Computed values

Calculations on AlGaAuCa (C2/m) with r²SCAN yield a total DOS at the Fermi energy calculated with SOC of 0.28 per eV per atom. With r²SCAN, we obtain for Pt3Rh3Hf2 (Pmmm) a total DOS at the Fermi energy calculated with SOC of 0.65 per eV per atom and an E_coh (SOC) of 6.42 eV per atom. With r²SCAN, we obtain for Zn4Au5Ca2 (Immm) a total DOS at the Fermi energy calculated with SOC of 0.33 per eV per atom. With r²SCAN, we obtain for Sn2IrCa (Cmcm) a total DOS at the Fermi energy calculated with SOC of 0.37 per eV per atom. Calculations on Al2PtLaSi (I4mm) with r²SCAN yield a total DOS at the Fermi energy calculated with SOC of 0.26 per eV per atom and an E_coh (SOC) of 5.20 eV per atom. With r²SCAN, we obtain for Al3Pt2RhZr3 (P-62m) a total DOS at the Fermi energy calculated with SOC of 0.51 per eV per atom and an E_coh (SOC) of 5.86 eV per atom. With r²SCAN, we obtain for Pt5RhMg6 (Cmmm) a total DOS at the Fermi energy calculated with SOC of 0.23 per eV per atom and an E_coh (SOC) of 4.25 eV per atom. Calculations on Y2RhIrSi2 (Pmc21) with r²SCAN yield a total DOS at the Fermi energy calculated with SOC of 0.36 per eV per atom and an E_coh (SOC) of 5.98 eV per atom. With r²SCAN, we obtain for Tc2ThSi2 (I4/mmm) a total DOS at the Fermi energy calculated with SOC of 0.89 per eV per atom. With r²SCAN, we obtain for Al3Ir2NiZr3 (P-62m) a total DOS at the Fermi energy calculated with SOC of 0.42 per eV per atom and an E_coh (SOC) of 5.89 eV per atom. With r²SCAN, we obtain for SnAg8Mg2 (C2/m) a total DOS at the Fermi energy calculated with SOC of 0.26 per eV per atom. With r²SCAN+rVV10, we obtain for Bi2BaAs2 (R-3m) a total DOS at the Fermi energy calculated with SOC of 0.32 per eV per atom. With r²SCAN, we obtain for Mn2Ta3 (P4/mmm) a total DOS at the Fermi energy calculated with SOC of 0.33 per eV per atom and an E_coh (SOC) of 5.90 eV per atom. With r²SCAN, we obtain for Mg3Pd2Sn (P4/mmm) a total DOS at the Fermi energy calculated with SOC of 0.34 per eV per atom. With r²SCAN, we obtain for Zn2AuSc (F-43m) a total DOS at the Fermi energy calculated with SOC of 0.43 per eV per atom. Calculations on In6Ir4Sr (I-42m) with r²SCAN yield a total DOS at the Fermi energy calculated with SOC of 0.74 per eV per atom.